SiMe3(NMe2) adsorbed on hydroxylated monoclinic HfO2(-111), with 2.3 terminal OH, 2.3 bridging OH and 2.3 H2O per nm², coverage 0.76 per nm², intact by r²SCAN+rVV10 → shortest bond from adsorbate H to surface Hf 2.61 Å, O-H(surf)···N hydrogen bond length (shortest, H···N) 1.73 Å, largest adsorption-induced change in Si-N bond length 0.030 Å, largest adsorption-induced change in C-N bond length 0.018 Å
α-cristobalite SiO2(101) surface with 4.9 single silanols/nm², etch step (*O)2SnF2 + HF(g) + H2O(g) → (*O)SnF3···*OH + H2O(g) (HF adding across the Sn-O back bond, with H2O as the proton's relay; once the site has reacted with 1 HF; Sn in place of the reacting Si atom; the site also has a dative bond to *OH), 1.63 nm² cell by r²SCAN+rVV10 (remark: the saddle covers only a later part of the step) → zero-point correction to the activation barrier (from the start of the path) -0.06 eV, ΔE_ZPE of the transition state vs. separated reactants 0.13 eV
nickel monoaluminide (Pm-3m, no. 221), (100) face, outer planes as cut: Ni/Al/Ni/Al at depths of 0.0/1.4/2.9/4.3 Å by rev-vdW-DF2 (remark: not checked against measurements) → E_surf (at mid-range chemical potentials) 2.80 J m-2, E_surf (Al-poor limit) 2.55 J m-2, E_surf (Al-rich limit) 3.05 J m-2
amorphous InGaZnO4, O atom (neighbours Zn at 2.02 Å (which has 4 O), In at 2.05 Å (5 O), In at 2.25 Å (5 O), In at 2.34 Å (6 O)), defect-free, quenched sample 5, 1 eV broadening, energy scale calibrated to ZnO's measured peak by LAK with a full core hole on r²SCAN geometries (remark: not checked against measurements; a learned potential made the glass) → X-ray absorption cross-section σ at O K-edge peak 1 of 3 1.11 Mb, O K-edge XANES peak height (absolute cross section, 2nd of 3 peaks) 0.76 Mb, O K-edge XAS peak height (absolute cross section, 3rd of 3 peaks) 0.42 Mb
disilicon dinitride oxide (Cmc21, no. 36), Ti_Si, charge -1, spin 1/2, about C1 symmetry, nucleus: Ti with 1 O at 1.84 Å and 3 N at 1.95 to 1.97 Å, part of the defect and with the most spin by PBEsol on HSE06 geometries (remark: transition-metal guests' couplings missed their lab check; much of the isotropic part may be the PAW potential's error; the orbital term is left out, and may be large) → isotropic hyperfine parameter a for ⁴⁷Ti 25.7 MHz
initially bare anatase TiO2(101), after replacing 2.6 O per nm² by 2 Cl each, reaction O(surface) + 2 HCl(g) → 2 Cl(surface) + H2O(g), 1.16 nm² cell by rev-vdW-DF2//r²SCAN+rVV10 (remark: not checked against measurements) → cumulative average reaction energy up to this coverage, starting from zero -0.90 eV, ΔE_r averaged over the coverage interval starting at 1.7 nm⁻² and ending at this coverage -0.99 eV
acid dissociation [MoO2(C4H4O6)(OH)(H2O)]⁻ ⇌ [MoO2(C4H3O6)(OH)(H2O)]²⁻ + H⁺ in aqueous solution, ligand, in any protonation state: L-tartrate by ωB97M-V/SMD//B3LYP-D4 with 12 explicit outer waters plus a DLPNO-CCSD(T) correction found without them (remark: the same calculation in ωB97M-V/SMD missed its lab check; the method's mean absolute error on like measurements is 1.9 log units) → acidity constant pK_a at 25 °C 1.2
reaction dmap* + H2O* → Hdmap* + OH* on Cu(111), Hdmap: 1-dimethylamino-2-propanol, dmap: 1-dimethylamino-2-propoxide by harmonic transition-state theory on optB88-vdW//rev-vdW-DF2 (remark: the same calculation in rev-vdW-DF2 missed its lab check on barriers) → log10 of the forward rate constant in s⁻¹ at 200 °C, per site at unit coverages 9.4, log10 of the forward rate constant in s⁻¹ at 300 °C, per site at unit coverages 9.7, log10 of the forward rate constant in s⁻¹ at 400 °C, per site at unit coverages 9.8, log10 k_b (s⁻¹ per site, unit coverages) at 300 °C 12.7